| crystal | symmetry | system | method | surface energy [J/m²] |
|---|---|---|---|---|
| Pd₄Cu (110) | #139 | 7.7 Å thin film | r2SCAN+D3(BJ) | 2.22 |
| Cu₂GeSeTe₂ (010) | #44 | 12.3 Å thin film | PET-OMat-S (machine-learned potential) | 0.26 |